1. Cd2Hg2MgTe5 (I-4m2), Cd-site vacancy (V_Cd), in the growth that favours it most: r²SCAN+rVV10 with HSE06 band edges (remark: further charges may be stable) midgap formation energy 1.23 eV